With r²SCAN+U, we obtain for Sr6MnIn(BO3)6 in P-1 (at 300 K) a phonon frequency below which 50% of the heat is carried of 58 1/cm and a phonon frequency below which 90% of the heat is carried of 137 1/cm.

With r2SCAN, we obtain for SrTaAsO6 in P312 an average vibrational frequency of the strontium atoms of 126 1/cm, an average vibrational frequency of the tantalum atoms of 170 1/cm, an average vibrational frequency of the arsenic atoms of 302 1/cm and an average vibrational frequency of the oxygen atoms of 472 1/cm.

With HSE06, we obtain for rhombohedral MoLaN<sub>3</sub> in R3c, no. 161 an electronic dielectric constant of 10.5, a refractive index of 3.24, an optical anisotropy Δn of 0.580, a normal-incidence reflectivity from ε<sub>∞</sub> of 0.279 and an electronic dipole polarizability of 11.9 Å³ per formula unit.

Calculations on Be2SnGeP4 in I-4 with r2SCAN yield a maximum Pockels coefficient r<sub>max</sub> of 1.25 pm/V, a largest product of the cubed refractive index and the Pockels coefficient of 38.3 pm/V and a maximum electro-optic figure of merit n³r/ε (ε along the field) of 3.36 pm/V.

Calculations on Nb5Pd4P4 in I4/m with r2SCAN (remark: without LO-TO splitting) yield a highest optical phonon frequency at Γ of 381 1/cm.

With r²SCAN+U, we obtain for monoclinic SrVAs<sub>2</sub>O<sub>8</sub> in C2/m, no. 12 a net spin moment of 0.0 Bohr magnetons per atom.

Calculations on TiSi2-type titanium digermanide with r2SCAN yield a r.m.s. amplitude of vibration of titanium parallel to the a axis at 298 K of 0.063 Å, an rms vibrational amplitude of Ti in the b direction at 298 K of 0.069 Å, a u<sub>rms</sub> of Ti along c at 298 K of 0.061 Å, a r.m.s. amplitude of vibration of germanium parallel to the a axis at 298 K of 0.077 Å, an rms vibrational amplitude of Ge in the b direction at 298 K of 0.082 Å and a u<sub>rms</sub> of Ge along c at 298 K of 0.068 Å.

With r2SCAN, we obtain for D019 Fe<sub>3</sub>Ge in P6<sub>3</sub>/mmc, no. 194 (at 300 K) (remark: metallic, and in good metals electrons carry most of the heat; the lattice part leaves out scattering by electrons, so may be too high) a carrier thermal conductivity LσT at 300 K calculated with PBEsol of 39 W m-1 K-1, a κ<sub>L</sub> of 4.6 W m-1 K-1, an isotopically pure lattice thermal conductivity of 4.6 W m-1 K-1, a lattice thermal conductivity of a polycrystal with 100 nm grains of 4.0 W m-1 K-1, a lattice thermal diffusivity (D<sub>lat</sub>) of 1.4 mm²/s, a C<sub>V</sub> of 3.15 MJ/(m³ K) and a C<sub>v</sub>-weighted anharmonic phonon linewidth as % of frequency of 1.9.